[r2SCAN+rVV10] Na8Sb2Po (Immm): occupation n_5s per Sb atom = 1.7, antimony 5s band centre (filled states only, valence band top at zero) = -7.94 eV, occupation n_5p per Sb atom = 4.8, antimony 5p band centre (filled states only, valence band top at zero) = -0.97 eV, occupation n_6p per Po atom = 5.2, polonium 6p band centre (filled states only, valence band top at zero) = -2.28 eV
[r²SCAN] Cu2Si (Cmcm): occupation n_3d per Cu atom = 9.7, barycentre of the filled part of the Cu 3d band referenced to the Fermi energy = -4.07 eV, occupation n_3p per Si atom = 3.2, barycentre of the filled part of the Si 3p band referenced to the Fermi energy = -5.06 eV
[r2SCAN+rVV10] C21H17NO (Pc): occupation n_2p per N atom = 3.1, nitrogen 2p band centre (filled states only, valence band top at zero) = -4.46 eV
[r²SCAN] Y5Co2Au (I4/mcm): occupation n_4d per Y atom = 2.1, barycentre of the filled part of the Y 4d band referenced to the Fermi energy = -1.65 eV, occupation n_3d per Co atom = 7.9, barycentre of the filled part of the Co 3d band referenced to the Fermi energy = -1.93 eV, occupation n_5d per Au atom = 9.5, barycentre of the filled part of the Au 5d band referenced to the Fermi energy = -5.04 eV
[r²SCAN] LaRhPt (Imma): occupation n_5d per Pt atom = 8.9, barycentre of the filled part of the Pt 5d band referenced to the Fermi energy = -3.67 eV
[r²SCAN] Ba2Pd7ZnP3 (I-4m2): occupation n_3p per P atom = 3.9, barycentre of the filled part of the P 3p band referenced to the Fermi energy = -3.35 eV
[r2SCAN+rVV10] orthorhombic SiP2 (Pbam): occupation n_3p per Si atom = 2.5, occupation n_3p per P atom = 3.5, phosphorus 3p band centre (filled states only, valence band top at zero) = -3.38 eV
[r2SCAN+rVV10] C19H12F6O (Pc): occupation n_2p per F atom = 5.1, fluorine 2p band centre (filled states only, valence band top at zero) = -6.32 eV
[r2SCAN+rVV10] K3Sc3PaS8 (R-3m): occupation n_3p per K atom = 6.0, potassium 3p band centre (filled states only, valence band top at zero) = -15.03 eV, occupation n_3d per Sc atom = 1.6, occupation n_6d per Pa atom = 2.5, occupation n_5f per Pa atom = 1.8, protactinium 5f band centre (filled states only, valence band top at zero) = -1.46 eV
[r²SCAN] LaNiCuAl (R3m): occupation n_3d per Cu atom = 9.7, barycentre of the filled part of the Cu 3d band referenced to the Fermi energy = -3.50 eV, occupation n_3p per Al atom = 2.5, barycentre of the filled part of the Al 3p band referenced to the Fermi energy = -2.62 eV
[r2SCAN+rVV10] Pb3(AsO4)Br3 (R3m): occupation n_4p per As atom = 1.2, arsenic 4p band centre (filled states only, valence band top at zero) = -4.86 eV, occupation n_2p per O atom = 4.9, oxygen 2p band centre (filled states only, valence band top at zero) = -2.71 eV, occupation n_4p per Br atom = 5.4, bromine 4p band centre (filled states only, valence band top at zero) = -1.23 eV
[r2SCAN+rVV10] NaLiSnSe2 (C2/m): occupation n_5s per Sn atom = 1.8, tin 5s band centre (filled states only, valence band top at zero) = -5.53 eV, occupation n_5p per Sn atom = 1.9, occupation n_4p per Se atom = 4.9, selenium 4p band centre (filled states only, valence band top at zero) = -1.91 eV
[r²SCAN] Mg8ZnN6 (P6_3/mcm): occupation n_3d per Zn atom = 9.9, zinc 3d band centre (filled states only, valence band top at zero) = -5.65 eV, occupation n_2p per N atom = 5.0, nitrogen 2p band centre (filled states only, valence band top at zero) = -2.06 eV
[r2SCAN+rVV10] YInSn2Cl8 (P-1): occupation n_5p per Sn atom = 1.4, occupation n_3p per Cl atom = 5.4, chlorine 3p band centre (filled states only, valence band top at zero) = -2.73 eV
[r²SCAN] La3Mg3Pt2In (P-62m): occupation n_5s per In atom = 1.4, barycentre of the filled part of the In 5s band referenced to the Fermi energy = -5.94 eV, occupation n_5p per In atom = 3.3, barycentre of the filled part of the In 5p band referenced to the Fermi energy = -1.90 eV
[r²SCAN] Ag4InGa4 (P4_2/nmc): occupation n_4s per Ga atom = 1.2, barycentre of the filled part of the Ga 4s band referenced to the Fermi energy = -6.56 eV, occupation n_4p per Ga atom = 2.3, barycentre of the filled part of the Ga 4p band referenced to the Fermi energy = -3.77 eV
[r2SCAN+rVV10] Tl2EuCl8 (P2/c): occupation n_3p per Cl atom = 5.3, barycentre of the filled part of the Cl 3p band referenced to the Fermi energy = -3.55 eV
[r²SCAN] LaPdZn2Si (Imm2): occupation n_5d per La atom = 2.5, barycentre of the filled part of the La 5d band referenced to the Fermi energy = -2.25 eV, occupation n_4f per La atom = 0.2, barycentre of the filled part of the La 4f band referenced to the Fermi energy = -1.85 eV, occupation n_4d per Pd atom = 9.4, barycentre of the filled part of the Pd 4d band referenced to the Fermi energy = -3.25 eV
[r²SCAN] Ca4Ag2O (I4/mmm): occupation n_4d per Ag atom = 9.9, barycentre of the filled part of the Ag 4d band referenced to the Fermi energy = -5.26 eV, occupation n_2p per O atom = 5.4, barycentre of the filled part of the O 2p band referenced to the Fermi energy = -4.75 eV
[r²SCAN] Pd8Cu2Al (C2/m): occupation n_4d per Pd atom = 9.4, barycentre of the filled part of the Pd 4d band referenced to the Fermi energy = -2.66 eV, occupation n_3d per Cu atom = 9.8, barycentre of the filled part of the Cu 3d band referenced to the Fermi energy = -2.05 eV, occupation n_3p per Al atom = 1.9, barycentre of the filled part of the Al 3p band referenced to the Fermi energy = -3.91 eV
[r²SCAN] Mn2Ir5GaB2 (P4/mbm): occupation n_3d per Mn atom = 5.5, barycentre of the filled part of the Mn 3d band referenced to the Fermi energy = -2.84 eV, occupation n_5d per Ir atom = 8.0, barycentre of the filled part of the Ir 5d band referenced to the Fermi energy = -3.39 eV, occupation n_4s per Ga atom = 1.1, barycentre of the filled part of the Ga 4s band referenced to the Fermi energy = -8.05 eV
[r2SCAN+rVV10] K4Nb2OS10 (Pca21): occupation n_3p per S atom = 4.4, sulfur 3p band centre (filled states only, valence band top at zero) = -2.70 eV
[r²SCAN] Ca3ScZr2As6 (C2/m): occupation n_3d per Sc atom = 1.7, occupation n_4d per Zr atom = 2.8, occupation n_4s per As atom = 1.7, barycentre of the filled part of the As 4s band referenced to the Fermi energy = -10.01 eV, occupation n_4p per As atom = 4.3, barycentre of the filled part of the As 4p band referenced to the Fermi energy = -1.89 eV
[r²SCAN] BaAg5Ga2 (Immm): occupation n_4p per Ga atom = 2.7, barycentre of the filled part of the Ga 4p band referenced to the Fermi energy = -2.38 eV